DFT results

Compound; Case; Theory; Remark; Log10 of the equilibrium fractional coverage by the intact molecule, ignoring reactions (250 °C)
amorphous SiO2 surface bearing 4.1 OH groups per nm²; bis(2,4-dimethylpentadienyl)ruthenium adsorbed, 1.45 nm² cell, gas at 10 Pa; transition-state theory on ωB97M-V//r²SCAN+rVV10; "not checked against measurements; one patch of a glass that a learned potential made; the slab has a lower form"; -1.7